Computed values

[r²SCAN+rVV10] a Ge dangling bond (backed by three Ge) near the interface of GeO2 on Ge(001), 0.9 Å into the Ge from interface 1, total charge 0, reaction: among the atoms of Ge• + NH3, a step that breaks Ge-Ge and N-H and forms Ge-H and Ge-N (remark: one path at one site in one model; may include a change elsewhere in the stack; not checked against measurements): ΔE_IS vs. DB⁰ + NH3(g) = -0.77 eV